Relaxed structures from a DFT study of the ligand transfer F* + Zn(acac)2 → acac* + ZnF(acac), which hands acac to the added Al atom (originally bonded to 5 F) on α-AlF3(01-12) with one added AlF3 unit

They can include metastable forms and reference structures, such as a clean host or a free molecule. Learned potentials proposed many of the starting structures, and made any amorphous part.

A slab (Al49C10F147H14O4Zn), relaxed in r2SCAN+rVV10 with the first 56 atoms held:
225
Lattice="13.872 0 0 0.5614 13.8607 0 0 0 30" pbc="T T F"
F 6.68 0.451 6
F 13.616 0.451 6.001
F 3.353 3.916 6
F 10.285 3.914 6.001
F 6.958 7.379 6.001
F 13.898 7.383 6
F 3.633 10.847 6
F 10.57 10.849 6
F 1.965 0.369 7.363
F 8.901 0.369 7.363
F 3.991 1.794 7.396
F 10.927 1.794 7.397
F 5.574 3.834 7.363
F 12.509 3.834 7.362
F 0.663 5.26 7.395
F 7.6 5.259 7.396
F 2.246 7.3 7.363
F 9.181 7.299 7.362
F 4.272 8.725 7.396
F 11.207 8.725 7.395
F 5.854 10.765 7.363
F 12.791 10.765 7.363
F 0.944 12.19 7.396
F 7.88 12.19 7.396
Al 0.153 0.141 7.579
Al 7.089 0.141 7.579
Al 3.762 3.606 7.579
Al 10.697 3.606 7.58
Al 0.434 7.072 7.579
Al 7.37 7.071 7.579
Al 4.042 10.536 7.579
Al 10.978 10.537 7.579
Al 3.605 0.18 7.966
Al 10.541 0.18 7.967
Al 0.277 3.646 7.966
Al 7.214 3.645 7.967
Al 3.886 7.111 7.966
Al 10.822 7.111 7.965
Al 0.559 10.576 7.966
Al 7.494 10.576 7.966
F 6.93 1.913 8.076
F 13.866 1.913 8.076
F 2.002 3.298 8.083
F 8.938 3.297 8.086
F 3.603 5.378 8.076
F 10.539 5.378 8.075
F 5.611 6.763 8.085
F 12.546 6.763 8.082
F 7.211 8.843 8.075
F 14.147 8.843 8.077
F 2.283 10.227 8.084
F 9.219 10.228 8.083
F 3.883 12.308 8.076
F 10.819 12.308 8.077
F 5.891 13.693 8.084
F 12.827 13.693 8.084
F 11.086 3.354 9.431
F 0.809 6.835 9.42
F 7.754 6.796 9.413
F 11.358 10.269 9.418
F 1.081 13.764 9.429
F 4.124 3.364 9.45
F 4.386 10.28 9.467
F 8.014 13.748 9.458
F 3.283 0.603 9.598
F 10.214 0.614 9.612
F 13.834 4.031 9.611
F 6.926 4.057 9.621
F 3.566 7.513 9.62
F 10.517 7.545 9.614
F 7.156 11.013 9.6
F 14.138 10.952 9.625
F 7.885 8.942 10.836
F 5.456 0.59 10.892
F 12.377 0.616 10.857
F 7.613 2.002 10.941
F 2.127 4.076 10.914
F 9.088 4.087 10.887
F 4.285 5.48 10.947
F 11.222 5.507 10.894
F 5.732 7.526 10.863
F 12.673 7.589 10.922
F 9.335 11.001 10.85
F 4.545 12.381 10.903
F 11.487 12.421 10.872
F 0.663 2.026 11.031
F 0.952 8.935 10.962
F 2.408 10.99 10.996
Al 0.553 7.21 11.144
Al 7.481 7.204 11.12
Al 11.086 10.688 11.124
Al 0.249 0.257 11.163
Al 7.196 0.273 11.218
Al 3.89 3.733 11.21
Al 10.827 3.758 11.15
Al 4.16 10.66 11.239
Al 3.728 0.264 11.297
Al 10.667 0.298 11.345
Al 0.412 3.78 11.336
Al 7.62 10.67 11.302
Al 7.367 3.741 11.36
Al 4.021 7.207 11.36
Al 10.953 7.236 11.35
Al 0.682 10.666 11.375
F 13.966 5.539 11.497
F 3.472 2.016 11.585
F 10.428 2.065 11.62
F 5.622 3.395 11.6
F 12.542 3.433 11.627
F 7.105 5.513 11.607
F 2.264 6.863 11.62
F 9.201 6.901 11.611
F 3.752 8.957 11.62
F 10.678 8.996 11.614
F 5.892 10.319 11.618
F 12.79 10.343 11.618
F 7.375 12.414 11.624
F 14.274 12.403 11.562
F 2.538 13.782 11.565
F 9.485 13.809 11.626
F 7.165 7.704 12.849
F 13.763 0.523 12.882
F 3.615 4.14 12.939
F 10.609 4.251 12.912
F 10.762 11.163 12.863
F 6.887 0.664 12.997
F 7.86 3.486 13.042
F 14.15 7.511 12.955
F 8.025 10.344 13.019
F 3.947 11.02 13.041
F 4.701 13.79 12.976
F 11.044 0.021 13.06
F 0.745 3.864 13.088
F 11.329 6.989 13.081
F 4.416 7.053 13.095
F 1.015 10.391 13.112
F 2.049 0.772 14.132
F 4.301 2.084 14.139
F 5.836 4.256 14.154
F 7.967 5.658 14.329
F 8.084 12.495 14.333
F 9.055 0.689 14.383
F 11.21 2.202 14.386
F 9.314 7.679 14.413
F 11.482 9.126 14.431
F 12.909 11.09 14.448
Al 7.582 7.353 14.483
F 2.368 7.566 14.518
Al 11.175 10.865 14.507
F 6.013 11.125 14.492
F 1.21 12.527 14.466
Al 0.325 0.401 14.6
Al 3.738 0.498 14.643
F 13.887 2.15 14.574
Al 10.896 3.92 14.582
Al 0.637 7.337 14.631
Al 7.336 0.43 14.734
Al 4.159 3.831 14.67
F 4.533 9.09 14.712
Al 7.466 3.917 14.848
Al 7.786 10.769 14.767
Al 4.264 10.871 14.839
Al 10.778 0.448 14.888
Al 0.576 3.789 14.886
F 12.65 4.193 14.899
Al 4.171 7.285 14.938
Al 11.053 7.387 14.902
Al 0.79 10.819 14.918
F 2.33 3.427 14.994
F 3.789 5.544 14.987
F 0.895 5.589 15.029
F 3.899 12.651 15.004
F 12.529 0.071 15.077
F 7.086 2.157 15.059
F 9.283 3.569 15.13
F 10.706 5.599 15.115
F 5.988 6.998 15.105
F 12.842 7.051 15.122
F 7.411 9.017 15.097
F 2.558 10.509 15.14
F 9.548 10.481 15.069
F 10.991 12.487 15.14
F 5.437 0.066 15.162
F 0.479 8.996 15.179
F 4.67 3.408 16.209
F 0.821 0.661 16.323
F 3.227 1.095 16.313
F 7.253 4.447 16.419
F 8.01 13.833 16.419
F 10.536 0.898 16.479
F 10.78 7.789 16.502
F 7.571 11.131 16.465
F 0.481 11.17 16.534
F 0.615 3.205 16.632
F 3.911 7.461 16.594
O 4.788 11.222 16.753
Zn 6.441 12.647 16.869
Al 1.822 1.912 17.15
H 3.24 9.153 17.217
H 2.166 10.522 17.569
O 2.757 3.259 17.867
C 3.068 9.989 17.892
C 4.206 10.934 17.892
H 5.253 4.101 18.363
O 6.113 13.223 18.615
O 1.573 1.094 18.715
H 4.034 5.275 18.762
C 3.439 3.252 18.944
H 2.891 9.606 18.894
C 4.455 4.32 19.083
C 4.57 11.481 19.127
C 5.439 12.53 19.445
C 2.24 1.305 19.807
C 3.21 2.285 19.943
H 4.043 11.053 19.967
H 4.862 4.386 20.089
H 2.53 13.228 20.621
C 1.862 0.408 20.936
H 3.748 2.364 20.876
C 5.625 12.921 20.879
H 4.978 0.143 20.967
H 0.804 0.558 21.16
H 6.643 12.659 21.178
H 4.922 12.428 21.545
H 2.453 0.593 21.829

A slab (Al49C5F146H7O2), relaxed in r2SCAN+rVV10 with the first 56 atoms held:
209
Lattice="13.872 0 0 0.5614 13.8607 0 0 0 30" pbc="T T F"
F 6.68 0.451 6
F 13.616 0.451 6.001
F 3.353 3.916 6
F 10.285 3.914 6.001
F 6.958 7.379 6.001
F 13.898 7.383 6
F 3.633 10.847 6
F 10.57 10.849 6
F 1.965 0.369 7.363
F 8.901 0.369 7.363
F 3.991 1.794 7.396
F 10.927 1.794 7.397
F 5.574 3.834 7.363
F 12.509 3.834 7.362
F 0.663 5.26 7.395
F 7.6 5.259 7.396
F 2.246 7.3 7.363
F 9.181 7.299 7.362
F 4.272 8.725 7.396
F 11.207 8.725 7.395
F 5.854 10.765 7.363
F 12.791 10.765 7.363
F 0.944 12.19 7.396
F 7.88 12.19 7.396
Al 0.153 0.141 7.579
Al 7.089 0.141 7.579
Al 3.762 3.606 7.579
Al 10.697 3.606 7.58
Al 0.434 7.072 7.579
Al 7.37 7.071 7.579
Al 4.042 10.536 7.579
Al 10.978 10.537 7.579
Al 3.605 0.18 7.966
Al 10.541 0.18 7.967
Al 0.277 3.646 7.966
Al 7.214 3.645 7.967
Al 3.886 7.111 7.966
Al 10.822 7.111 7.965
Al 0.559 10.576 7.966
Al 7.494 10.576 7.966
F 6.93 1.913 8.076
F 13.866 1.913 8.076
F 2.002 3.298 8.083
F 8.938 3.297 8.086
F 3.603 5.378 8.076
F 10.539 5.378 8.075
F 5.611 6.763 8.085
F 12.546 6.763 8.082
F 7.211 8.843 8.075
F 14.147 8.843 8.077
F 2.283 10.227 8.084
F 9.219 10.228 8.083
F 3.883 12.308 8.076
F 10.819 12.308 8.077
F 5.891 13.693 8.084
F 12.827 13.693 8.084
F 11.082 3.355 9.433
F 0.807 6.833 9.417
F 7.751 6.813 9.424
F 4.414 10.255 9.421
F 11.345 10.278 9.43
F 8.033 13.733 9.42
F 1.08 13.769 9.44
F 4.121 3.356 9.456
F 3.278 0.61 9.6
F 10.226 0.612 9.616
F 13.85 4.007 9.619
F 6.931 4.076 9.618
F 3.567 7.522 9.616
F 10.513 7.541 9.615
F 14.112 10.939 9.623
F 7.174 11 9.616
F 5.455 0.592 10.843
F 4.551 12.387 10.834
F 12.386 0.608 10.897
F 7.625 2.017 10.878
F 2.133 4.057 10.945
F 9.092 4.094 10.903
F 4.282 5.471 10.921
F 11.222 5.504 10.899
F 5.732 7.529 10.861
F 12.666 7.583 10.912
F 7.875 8.961 10.894
F 2.395 10.964 10.895
F 9.331 11.011 10.894
F 11.482 12.423 10.891
F 0.945 8.924 10.967
Al 7.201 0.289 11.134
F 0.673 2.012 11.07
Al 0.545 7.199 11.144
Al 7.479 7.213 11.138
Al 4.149 10.661 11.136
Al 11.084 10.687 11.145
Al 0.264 0.243 11.183
Al 3.898 3.727 11.22
Al 10.833 3.758 11.156
Al 3.74 0.256 11.309
Al 4.02 7.198 11.349
Al 10.669 0.299 11.352
Al 7.373 3.749 11.359
Al 0.415 3.769 11.356
Al 10.95 7.235 11.354
Al 0.68 10.651 11.375
Al 7.616 10.69 11.357
F 13.964 5.526 11.483
F 3.495 2.004 11.61
F 10.423 2.065 11.62
F 5.634 3.388 11.598
F 12.543 3.418 11.624
F 7.105 5.514 11.619
F 2.262 6.862 11.604
F 9.197 6.902 11.613
F 3.766 8.967 11.609
F 10.676 8.994 11.617
F 12.792 10.339 11.63
F 5.864 10.358 11.624
F 14.293 12.387 11.557
F 7.367 12.453 11.614
F 2.56 13.764 11.578
F 9.472 13.828 11.614
F 13.807 0.471 12.914
F 6.854 0.752 12.881
F 10.631 4.236 12.924
F 14.122 7.481 12.946
F 7.158 7.7 12.868
F 3.83 11.145 12.884
F 10.78 11.159 12.888
F 3.649 4.147 12.952
F 4.744 13.741 13.001
F 11.006 0.028 13.077
F 7.852 3.463 13.05
F 0.716 3.877 13.113
F 4.425 6.986 13.062
F 11.319 6.984 13.081
F 1.042 10.389 13.114
F 7.982 10.454 13.094
F 2.118 0.62 14.201
F 4.285 2.055 14.16
F 5.844 4.202 14.189
F 8.995 0.661 14.439
F 11.195 2.183 14.391
F 7.931 5.663 14.366
F 2.356 7.493 14.39
F 9.305 7.658 14.427
F 4.504 9.091 14.435
F 11.443 9.115 14.437
Al 7.242 0.479 14.542
Al 7.566 7.376 14.514
Al 4.22 10.834 14.536
Al 11.162 10.853 14.543
F 12.911 11.04 14.499
F 5.955 11.07 14.467
F 1.215 12.475 14.515
F 8.055 12.594 14.48
Al 0.362 0.354 14.641
F 0.09 2.11 14.574
Al 10.912 3.907 14.598
Al 0.636 7.296 14.622
Al 3.831 0.439 14.726
Al 4.154 3.82 14.698
Al 10.779 0.436 14.901
Al 0.597 3.756 14.927
Al 7.48 3.925 14.874
Al 4.143 7.303 14.894
Al 11.046 7.378 14.911
Al 7.726 10.822 14.936
F 2.349 3.443 14.974
F 12.659 4.13 14.961
F 3.828 5.552 15.046
Al 0.805 10.769 14.972
F 12.536 0.078 15.086
F 7.143 2.123 15.133
F 9.288 3.572 15.13
F 0.883 5.564 15.074
F 10.724 5.584 15.113
F 5.956 7.032 15.109
F 12.837 7.043 15.108
F 7.413 9.024 15.13
F 9.527 10.531 15.111
F 11.01 12.493 15.148
F 5.59 0.175 15.174
F 0.528 8.954 15.169
F 2.623 10.495 15.156
F 4.092 12.528 15.15
F 4.642 3.384 16.239
F 3.266 1.052 16.346
F 0.831 0.616 16.361
F 10.493 0.896 16.481
F 7.254 4.405 16.454
F 3.818 7.73 16.477
F 10.788 7.769 16.512
F 7.442 11.205 16.534
F 0.518 11.092 16.581
F 0.683 3.138 16.658
Al 1.857 1.821 17.231
O 2.759 3.155 18.003
H 5.262 4.07 18.366
O 1.712 0.869 18.725
C 3.564 3.033 18.995
H 4.035 5.093 19.07
C 4.537 4.132 19.186
C 2.548 0.928 19.717
C 3.506 1.923 19.853
H 5.05 4.075 20.143
H 3.157 12.738 20.226
H 4.181 1.881 20.694
C 2.963 13.696 20.716
H 1.928 13.663 21.059
H 3.634 13.816 21.561
